Computed values

When CaLaOsO6 in P312 is calculated with r2SCAN, the atomic volume is 14.6 Å^3/atom. We ran r2SCAN on RuIr₃O₈ in Immm, no. 71 and found that its Ru 4d PDOS per atom integrated over occupied states is 6.0, its occupied Ru 4d band center relative to the Fermi level is -3.21 eV, its Ir 5d PDOS per atom integrated over occupied states is 6.7, its occupied Ir 5d band center relative to the Fermi level is -3.81 eV, its O 2p PDOS per atom integrated over occupied states is 4.8 and its occupied O 2p band center relative to the Fermi level is -5.51 eV. We ran r2SCAN on SrCa₆Mg in Amm2, no. 38 and found that its ρ × λ (worst axis) is 52.7 ×10⁻¹⁶ Ω m² and its current spin polarisation P is -36 %. We ran r2SCAN+U on Bi₂NiO₆ in P4₂/mnm, no. 136 and found that its B_0 is 154 GPa. We ran r2SCAN+rVV10 shifted to the HSE06 gap on Rb3La2YSe6 in C2/m and found that its refractive index at 589 nm normal to the ab plane is 2.27, its RI at 589 nm (along b) is 2.42 and its refractive index n along [100] at λ = 589 nm is 2.42. When Th₅Bi₃ in P6₃/mcm, no. 193 is calculated with r2SCAN+rVV10, the Th 6d PDOS per atom integrated over occupied states is 3.0, the occupied Th 6d band center relative to the Fermi level is -1.93 eV, the Th 5f PDOS per atom integrated over occupied states is 0.4, the occupied Th 5f band center relative to the Fermi level is -1.40 eV, the Bi 6s PDOS per atom integrated over occupied states is 1.5 and the occupied Bi 6s band center relative to the Fermi level is -11.40 eV. We ran r2SCAN+rVV10 on Rb₃CaPu₂S₆ in C2/m, no. 12 and found that its E_form is -1.94 eV/atom. When Ta₅Co₄P₄ in I4/m, no. 87 is calculated with r2SCAN, the electric field gradient V_zz at Co is -2.45 ×10²¹ V/m², the electric field gradient asymmetry η at the cobalt nucleus is 0.65, the magnitude of the Co quadrupole coupling constant is 24.9 MHz, the highest-frequency Co NQR line is 5.10 MHz, the electric field gradient V_zz at P is -1.86 ×10²¹ V/m² and the electric field gradient asymmetry η at the phosphorus nucleus is 0.63. We ran r2SCAN on RbKNa₂Li₁₂Si₄O₁₆ in I4/m, no. 87 and found that its electric field gradient V_zz at Rb is 0.58 ×10²¹ V/m², its electric field gradient asymmetry η at the rubidium nucleus is 0.00, its magnitude of the Rb quadrupole coupling constant is 1.87 MHz, its highest-frequency Rb NQR line is 0.936 MHz, its electric field gradient V_zz at K is 2.60 ×10²¹ V/m² and its electric field gradient asymmetry η at the potassium nucleus is 0.00. When TiCuGa in Cmcm is calculated with r2SCAN, the E_form is -0.34 eV/atom. We ran r2SCAN+rVV10 on HgCdBr₄ in P4̄m2, no. 115 and found that its Cd–Br nearest-neighbor distance is 2.61 angstrom and its Hg–Br nearest-neighbor distance is 2.64 angstrom. We ran r2SCAN on Mg5Pd in Cmmm and found that its atomic volume is 19.4 Å^3/atom. We ran r2SCAN+rVV10 shifted to the HSE06 gap on WMo₃Te₆Se₂ in P6̄m2, no. 187 and found that its index of refraction at 589 nm for light polarized perpendicular to the c-axis is 5.03 and its n (E ∥ c, λ = 589 nm) is 3.93. We ran r2SCAN on Ba2RhZn4 in I4/mmm and found that its CIELAB lightness L* is 67, its redness (a*) is -1, its CIELAB yellow-blue coordinate b* is 0.00 and its chroma in the CIE L*a*b* colour space is 1. We ran r2SCAN on TiAu₃Zn₂ in P4/mmm, no. 123 and found that its average volume of titanium atoms by Bader partitioning is 10.6 Å^3, its average volume of gold atoms by Bader partitioning is 21.0 Å^3 and its average volume of zinc atoms by Bader partitioning is 11.5 Å^3. When SrCuN in Pnma, no. 62 is calculated with r2SCAN, the E_form is -0.55 eV/atom. We ran r2SCAN on Zn₅Al in Amm2, no. 38 and found that its volume-specific absorption cross-section σ_abs/V of a small sphere in H₂O (400–700 nm) is 4.1 μm²/μm³ and its volume-specific absorption cross-section σ_abs/V of a small sphere in H₂O (700–1350 nm) is 2.1 μm²/μm³. We ran r2SCAN+rVV10 on SrHfBr6 in C2/m and found that its magnitude of the Hf quadrupole coupling constant is 134 MHz and its highest-frequency Hf NQR line is 27.7 MHz. We ran r2SCAN on Zr₄Pt₂N in Fd3̄m, no. 227 and found that its average Bader charge of Zr is 1.63 e, its average Bader charge of Pt is -2.32 e and its average Bader charge of N is -1.89 e. When Zr₁₀Ir₃Pt₃ in P6̄2m, no. 189 is calculated with r2SCAN, the shortest Zr–Zr bond length is 2.68 angstrom, the Zr–Ir nearest-neighbor distance is 2.81 angstrom and the Zr–Pt nearest-neighbor distance is 2.84 angstrom. We ran r2SCAN on NbRhGe in Pnma, no. 62 and found that its shear modulus is 98.8 GPa, its elastic modulus is 258 GPa, its Poisson's ratio is 0.31, its crystallographic density D_x is 9.66 g cm⁻³, its B is 221 GPa and its universal anisotropy factor A_U is 0.30. When SrCaNi₂In₄ in Amm2, no. 38 is calculated with r2SCAN, the bare intraband plasma frequency ħω_p is 4.19 eV, the minimum unscreened plasma energy over polarizations is 3.38 eV, the position of the lowest plasmon resonance is 11.57 eV, the solar absorptance of an opaque sample is 42 %, the visible transmittance T_vis at a film thickness of 10 nm is 27 % and the width of the photon-energy range with hyperbolic dispersion is 0.00 eV. We ran r2SCAN on Ta₁₀Al₆B in P3̄1m, no. 162 and found that its ρ × λ (worst axis) is 30.9 ×10⁻¹⁶ Ω m². When TaV₅Cr₆ in Cmmm, no. 65 is calculated with r2SCAN, the electric field gradient V_zz at Ta is 2.19 ×10²¹ V/m², the electric field gradient asymmetry η at the tantalum nucleus is 0.15, the magnitude of the Ta quadrupole coupling constant is 168 MHz and the highest-frequency Ta NQR line is 35.9 MHz. We ran r2SCAN on PmYNb2O8 in I-4 and found that its splitting of the top two valence bands is 0.00 eV. When Rb₂TcI₂Br₄ in C2/m, no. 12 is calculated with HSE06, the calculated energy gap is 2.31 eV. When AgZn₆In in Pmm2, no. 25 is calculated with r2SCAN, the In 5p PDOS per atom integrated over occupied states is 3.5 and the occupied In 5p band center relative to the Fermi level is -4.24 eV. We ran r2SCAN on La3Si2O7Cl3 in P21 and found that its B/G ratio is 1.91, its speed of longitudinal sound waves is 5.56 km/s, its shear-wave speed c_s is 3.09 km/s, its mean acoustic wave velocity is 3.44 km/s, its Θ_D is 403 K and its minimum lattice thermal conductivity is 1.0 W/mK. We ran r2SCAN on LaRh₅P₂ in Immm, no. 71 and found that its real part of the relative permittivity at 633 nm is -0.02 and its dielectric loss factor ε″ at 633 nm wavelength is 24. When AgAuTe in C2/m, no. 12 is calculated with r2SCAN+rVV10, the imaginary part of the interband dielectric function at 0.5 eV is 5.1, the imaginary part of the interband dielectric function at 0.75 eV is 3.9, the imaginary part of the interband dielectric function at 1 eV is 2.4, the imaginary part of the interband dielectric function at 1.25 eV is 2.0, the imaginary part of the interband dielectric function at 1.5 eV is 4.9 and the imaginary part of the interband dielectric function at 2 eV is 11. When BaAgAu4Sn2 in R-3m is calculated with r2SCAN, the bare intraband plasma frequency ħω_p is 4.26 eV, the minimum unscreened plasma energy over polarizations is 1.29 eV, the position of the lowest plasmon resonance is 10.66 eV, the LSPR quality factor −ε′/ε″ (λ = 633 nm) is 0.40, the solar absorptance of an opaque sample is 34 % and the visible transmittance T_vis at a film thickness of 10 nm is 25 %. When SrPt₂In₂ in P2₁/m, no. 11 is calculated with r2SCAN, the density of states at the Fermi energy including spin-orbit interaction is 0.46 per eV per atom.